Computed values

r2SCAN gives MgCoO2 (space group R-3m) a formation energy of -2.1 eV per atom.
PBE+D3(BJ) predicts that trigonal Ti2SSe3 (space group No. 164) (P-3m1 order with 12% unlike pairs) has an electronic DOS in a window of about ±0.4 eV centered on the Fermi energy of 0.312 states/eV per atom and an energy relative to the P3m1 ordering of 0.406 meV atom⁻¹.
PBEsol gives tetragonal barium zirconium nickel oxide (Ba2Zr2Ni3O8) (space group No. 139) an electronic DOS in a window of about ±0.4 eV centered on the Fermi energy of 0.501 states/eV per atom and a degree of spin polarisation around E_F of -2.43 %.
PET-OMat-S (machine-learned potential) gives orthorhombic TaNbRu5Ir intermetallic (space group No. 25) an isotropic shear modulus μ (Hill approximation) of 126.8 GPa and a Young's modulus (Voigt–Reuss–Hill average) of 327.5 GPa.
SevenNet-0 (machine-learned potential) predicts that cubic VZn3 intermetallic (space group No. 221) has an isotropic shear modulus μ (Hill approximation) of 38.57 GPa, a Young's modulus (Voigt–Reuss–Hill average) of 104.5 GPa, a stiffness matrix element C11 of 148.7 GPa, a stiffness matrix element C12 of 104.8 GPa, a stiffness matrix element C44 of 56.22 GPa and a polycrystalline Poisson's ratio ν (Hill average) of 0.354.
HSE06@PBE gives 2H-SiC (+0.75% biaxial strain in the (0001) plane) a calculated band gap of 3.3 eV. In the lab, unstrained SiC (2H, P63mc) shows a band gap of 3.2 eV.
SevenNet-l3i5 (machine-learned potential) predicts that rhombohedral Zn3TeO6 (space group No. 146) (remark: without LO-TO splitting) has an ω_max(Γ) of 651 cm-1.
SevenNet-0 (machine-learned potential) gives Ga7P5As2 (space group R3m) an isotropic shear modulus μ (Hill approximation) of 28.88 GPa, a Young's modulus (Voigt–Reuss–Hill average) of 76.04 GPa, a stiffness matrix element C11 of 107.9 GPa, a stiffness matrix element C12 of 49.29 GPa, a stiffness matrix element C13 of 46.85 GPa and a stiffness matrix element C33 of 120.7 GPa.
PET-OMat-S (machine-learned potential) predicts that cubic yttrium manganese sulfide (YMnS3) (space group No. 221) has a minimum optical phonon frequency ω_min at the Γ point (imaginary modes negative) of -167.1 cm-1.
PBEsol gives monoclinic GeSi2O6 (space group No. 5) (remark: doubtful) a harmonic mean of the directional hole effective masses of 3.455 m0.
PET-OMat-S (machine-learned potential) gives orthorhombic tantalum niobium phosphide (TaNbP2) (space group No. 44) a volume per atom of 16 Å^3/atom.
PBEsol gives ThOs2B2 (space group Fddd) (+1.5% biaxial strain in the (010) plane, other dimensions held) a minimum optical phonon frequency ω_min at the Γ point (imaginary modes negative) of 58.44 cm-1.
PBEsol predicts that monoclinic platinum cobalt silicide (PtCoSi) (space group No. 6) (on the lattice of PtPdSi) has an electronic DOS in a window of about ±0.2 eV centered on the Fermi energy of 0.779 states/eV per atom, a degree of spin polarisation around E_F of -64.11 % and a largest on-site spin moment of 1.329 μ_B.
PBEsol gives LiPt6Mg (space group P4/mmm) (on the lattice of LiPt6Zn) a mean NN distance of 2.698 Å and an average distance from the Mg site to its 12 nearest neighbors of 2.742 Å.
LDA predicts that tetragonal sodium lithium bromide (NaLiBr2) (space group No. 123) has a volume per atom of 22 Å^3/atom.
r2SCAN predicts that tetragonal Ti2CS2 (space group No. 139) (at 4 GPa) (remark: doubtful) has an electronic DOS in a window of about ±0.2 eV centered on the Fermi energy of 0.237 states/eV per atom.